Compound  Symmetry  System  Functional  Result
NbW$_3$S$_5$Te$_3$  P3m1  chlorine substitutional on tellurium (site 1 of 3), 1 out of 12  r²SCAN+rVV10  a-axis lattice constant 3.321 Å; c-axis length 25.97 Å; average bond length at the dopant site (3 nearest neighbors) 2.467 Å; relative change in volume per atom -1.418 %
Nb$_4$InC$_2$Bi  P-6m2  (11-20) slab, film thickness 8.1 Å  PBEsol  work function 3.93 eV